DFT results

Zn3MgS4 (space group P-43m); HSE06 (remark: doubtful: it includes the strain energy of another functional's geometry); formation energy referenced to the F-43m phases of ZnS and MgS: 7.438 meV per atom
MgZnS2 (space group P-4m2); HSE06 (remark: doubtful: it includes the strain energy of another functional's geometry); formation energy referenced to the F-43m phases of ZnS and MgS: 9.910 meV per atom